crystal; space group; system; functional; result
PdCu2Sn4; C2/m, no. 12; -; r2SCAN+SOC; average DOS within approximately ±0.2 eV of the Fermi level 0.327 states/eV per atom
rock-salt NaF; Fm-3m, no. 225; +1.6% (001) biaxial strain, out-of-plane dimension fixed; GGA-PBEsol; "average nearest-neighbor distance 2.314 angstrom; minimum first-shell distance around F 2.314 angstrom; largest F–ligand distance in the first coordination shell 2.351 angstrom"